DFT results

[r2SCAN meta-GGA] rhodium (Rh) (Fm-3m), under isotropic tensile stress (remark: run without spin, though a magnetic state lies lower at the highest stress): separation r(Rh–Rh) of the neighboring atoms pulled apart most on loading to 0% mean linear strain = 2.687 angstrom, separation r(Rh–Rh) of the neighboring atoms pulled apart most on loading to 0.8% mean linear strain = 2.709 angstrom, separation r(Rh–Rh) of the neighboring atoms pulled apart most on loading to 2% mean linear strain = 2.741 angstrom, separation r(Rh–Rh) of the neighboring atoms pulled apart most on loading to 4% mean linear strain = 2.795 angstrom, separation r(Rh–Rh) of the neighboring atoms pulled apart most on loading to 6% mean linear strain = 2.848 angstrom, separation r(Rh–Rh) of the neighboring atoms pulled apart most on loading to 8% mean linear strain = 2.902 angstrom